When rhombohedral HgMn3I8 (R-3m, #166) is calculated with r2SCAN+U+rVV10, the Mn-projected spin moment magnitude from a calculation with spin-orbit coupling is 4.63 Bohr magnetons. We ran r²SCAN on cubic La6Zn23Ge (Fm-3m, #225) and found that its V_zz at the La nucleus is -0.37 ×10²¹ V/m², its η of the EFG at La is 0.00, its absolute value of the nuclear quadrupole coupling constant of lanthanum is 1.82 MHz, its frequency of the uppermost La NQR line is 0.391 MHz and its V_zz at the Ge nucleus is 0.00 ×10²¹ V/m². We ran r²SCAN on 99Ru Mössbauer spectroscopy of hexagonal ScRuGa (P-62m, #189) and found that its Ru isomer shift relative to Ru metal is -0.33 mm/s, its Ru quadrupole interaction eQV_zz is 0.36 mm/s, its V_zz at the Ru nucleus is 4.61 ×10²¹ V/m² and its η of the EFG at Ru is 0.20. When orthorhombic TiRhAu (Imm2, #44) is calculated with r²SCAN, the average imaginary part of the interband relative permittivity (800–2500 nm) is 24. When Nd4Bi3 (I-43d) is calculated with r2SCAN+rVV10 (remark: 4f moments left out), the logarithmic volume derivative of the magnetic moment is 3.86 and the bulk modulus is 57.2 GPa. We ran r2SCAN+rVV10 on TlPuSiS4 (P-1) and found that its atomic volume is 24.6 Å3/atom. We ran r2SCAN shifted to the HSE06 gap on ErP5O14 (C2/c) (remark: 4f levels left out) and found that its photon energy hν at the 1 per micron onset of direct absorption is 8.43 eV, its theoretical absorption edge offset above E_g is 0.94 eV, its photon energy hν at the 10 per micron onset of direct absorption is 8.92 eV, its coefficient of direct absorption for 589 nm light is 0.00 per μm and its maximum theoretical PV efficiency for a 0.5-micrometer-thick absorber (direct absorption only) is 0.0 %. When orthorhombic Ba2CaBi2 (Cmc2_1, #36) is calculated with r2SCAN+rVV10, the average volume of barium atoms by Bader partitioning is 33.5 Å³, the average volume of calcium atoms by Bader partitioning is 17.1 Å³ and the average volume of bismuth atoms by Bader partitioning is 66.3 Å³. When orthorhombic Y3Au4Sn2Si2 (Immm, #71) is calculated with r²SCAN, the color coordinate L* is 77, the CIELAB red-green coordinate a* is 1, the yellowness (b*) is 2 and the chroma C* is 2. We ran r²SCAN on α-Gd2S3 and found that its maximum sphere-projected spin moment is 6.98 Bohr magnetons and its altermagnetic stabilisation energy, min E_other − min E_AM is -0.8 meV per magnetic atom. We ran r²SCAN on tetragonal AgMg4(AsO4)3 (I-42d, #122) and found that its effective mass of holes in the a–b plane is 6.7 m_0. We ran r²SCAN on tetragonal Gd2VZnAs2O2 (P-4m2, #115) and found that its V_zz at the Gd nucleus is 14.4 ×10²¹ V/m², its η of the EFG at Gd is 0.04, its absolute value of the nuclear quadrupole coupling constant of gadolinium is 441 MHz, its frequency of the uppermost Gd NQR line is 220 MHz, its V_zz at the V nucleus is -0.55 ×10²¹ V/m² and its η of the EFG at V is 0.07. When orthorhombic Ca2CuAu2 (Immm, #71) is calculated with r²SCAN, the ⟨q_Bader⟩(Ca) is 1.39 e, the ⟨q_Bader⟩(Cu) is -0.25 e and the ⟨q_Bader⟩(Au) is -1.27 e. We ran r2SCAN+U on trigonal RbMgUCl6 (P-31c, #163) and found that its average electron effective mass is 11.00 m_0. When orthorhombic TiZn4 (Imma, #74) is calculated with r²SCAN, the unscreened plasma energy of the conduction electrons is 3.76 eV, the lowest principal unscreened plasma frequency is 3.51 eV, the energy of the lowest plasmon mode is 14.02 eV, the LSPR quality factor −ε′/ε″ (λ = 633 nm) is 0.03, the solar absorptance of an opaque sample is 46 % and the light transmittance τ_v of a 10 nm layer is 30 %. We ran r2SCAN+U on GaTiF5 (C2/c) and found that its DOS effective mass m_d* of the conduction band is 17 m_0, its effective density of states in the conduction band at 300 K is 1.8e+21 cm⁻³, its energy difference between the first and second conduction bands is 0.05 eV, its hole effective mass m_h* is 1.6 m_0, its hole density-of-states effective mass is 2.3 m_0 and its effective density of states at the valence band edge at 300 K is 8.7e+19 cm⁻³.